HgB2C8N8 in P-3m1, sheet, 1 layer | mTASK | E<sub>vac</sub> − E<sub>CBM</sub> 4.16 eV
Cs<sub>2</sub>PbCl<sub>2</sub>Br<sub>2</sub> (100) surface in I4/mmm, No. 139, 11.2 Å film | LDA | E<sub>vac</sub> − E<sub>CBM</sub> 2.68 eV
Rb<sub>2</sub>CuTaSe<sub>4</sub> (010) surface in Fddd, No. 70, 13.8 Å film | optB88-vdW | E<sub>vac</sub> − E<sub>CBM</sub> 3.01 eV
KNa2P in Fm-3m, (110) surface, 7.6 Å film | LDA | E<sub>vac</sub> − E<sub>CBM</sub> 2.66 eV
ZrRhAs in F-43m, (110) surface, 4.3 Å film | WC | E<sub>vac</sub> − E<sub>CBM</sub> 3.43 eV
YTaO4 in I41md, (110) surface, 9.8 Å film | GGA-PBEsol | E<sub>vac</sub> − E<sub>CBM</sub> 3.41 eV
InAlAsSb (100) surface in Pmn2<sub>1</sub>, No. 31, 19.5 Å film | GGA-PBEsol | E<sub>vac</sub> − E<sub>CBM</sub> 4.01 eV
Pb4SnS3Se2 in Imm2, (010) surface, 11.9 Å film | GGA-PBEsol | E<sub>vac</sub> − E<sub>CBM</sub> 3.50 eV
BiSO (100) surface in I4/mmm, No. 139, 7.8 Å film | LDA | E<sub>vac</sub> − E<sub>CBM</sub> 4.04 eV
HgSe in Pnma, No. 62, 2D form, 1 layer | rVV10 | E<sub>vac</sub> − E<sub>CBM</sub> 4.39 eV
LiYS2 in I41/amd, (101) surface, 9.7 Å film | r²SCAN+rVV10 | E<sub>vac</sub> − E<sub>CBM</sub> 3.33 eV
MgV<sub>2</sub>O<sub>6</sub> (001) surface in C2/c, No. 15, 8.1 Å film | r²SCAN+rVV10 | E<sub>vac</sub> − E<sub>CBM</sub> 5.47 eV
CoPS (010) surface in P2<sub>1</sub>/c, No. 14, 13.4 Å film | HSE | E<sub>vac</sub> − E<sub>CBM</sub> 4.39 eV
Sr<sub>6</sub>SeTe<sub>5</sub> (010) surface in C2/m, No. 12, 6.9 Å film | GGA-PBEsol | E<sub>vac</sub> − E<sub>CBM</sub> 2.87 eV
Hf<sub>2</sub>SnSSe<sub>5</sub> in Cm, No. 8, 2D form, 1 layer | HSE06+D3 | E<sub>vac</sub> − E<sub>CBM</sub> 5.48 eV
HfZrTi<sub>2</sub>S<sub>8</sub>, Sn dopant on a Ti site in a sheet, 1 in 6 | GGA-PBEsol | E<sub>vac</sub> − E<sub>CBM</sub> 5.79 eV